Within PET-OMat-S (machine-learned potential), the (100) surface of LiFeAs [P4/nmm] (7.6 Å film) is found to have a surface energy of 1.06 J m⁻².